First-principles data

ωB97M-V without VV10//ωB97X-D3(BJ) predicts that gaseous NbCl5(NCMe) (name: (acetonitrile)pentachloroniobium) (remark: not checked against measurements) has a mean static electronic polarisability of 22.9 Å³.
ωB97M-V without VV10//ωB97X-D3(BJ) predicts that gaseous ScCl2(OtBu) (name: (tert-butoxo)dichloroscandium) (remark: not checked against measurements) has a mean static electronic polarisability of 17.4 Å³.
ωB97M-V without VV10//ωB97X-D3(BJ) predicts that gaseous TaCl4(Me-amd) (name: tetrachloro(N,N'-dimethylacetamidinato)tantalum) (remark: not checked against measurements) has a mean static electronic polarisability of 24.8 Å³.
ωB97M-V without VV10//ωB97X-D3(BJ) gives gaseous VH(OEt)3 (name: triethoxohydridovanadium) (remark: not checked against measurements) a mean static electronic polarisability of 19.2 Å³.